Computed values

[DFT-PBE] MgCu₂SnSe₄ [C2/m, No. 12]: cell volume per atom = 21 Å3/atom